Calculated properties

CeCuO₄Sr [I4mm, #107], at 5 GPa / PBE / unit-cell edge length a: 3.729 angstrom / unit-cell parameter c: 12.90 angstrom / density: 6.579 g cm⁻³ / mean distance to the closest neighbouring atom: 2.065 angstrom / d_min(O–first shell): 1.869 angstrom / longest O–neighbour distance in the first coordination sphere: 2.372 angstrom
Cd₆S₂Se₃Te [P3m1, #156] / PET-OMAD-S+D3(BJ) (machine-learned potential) / Voigt–Reuss–Hill shear modulus: 13.89 GPa / modulus of elasticity (Hill average): 38.49 GPa / second-order elastic constant C11: 74.98 GPa / second-order elastic constant C12: 49.50 GPa / second-order elastic constant C13: 42.32 GPa / second-order elastic constant C33: 86.13 GPa
HgSe₄Zn₃ [Cm, #8] / Stillinger-Weber (force field) / average volume per atom: 24.0 Å3/atom
tetragonal lanthanum orthovanadate, under biaxial strain of +2% in the (100) plane / r2SCAN / energy relative to the unstrained structure: 9.758 meV per atom / average in-plane stress (tensile positive): 5.155 GPa
tungsten tetraboride [Immm, #71] / rev-vdW-DF2 (remark: doubtful: it includes the strain energy of another functional's geometry) / ΔH_f: -0.12 eV atom⁻¹
LuO₈Ta₂Y [P2, #3], under biaxial strain of -2.4% in the (010) plane / PBEsol / calculated lowest direct bandgap: 4.327 eV
H₃MgSn [Cmcm, #63] / PBEsol / density: 4.034 g cm⁻³ / mean distance to the closest neighbouring atom: 2.015 angstrom / unit-cell edge length a: 3.852 angstrom / unit-cell parameter b: 12.86 angstrom / unit-cell parameter c: 4.856 angstrom / avg. NN distance at the Sn site (7 neighbors): 2.298 angstrom
Bi₄SSeTe₄ [C2/m, #12] / r2SCAN / calculated band-gap energy: 0.31 eV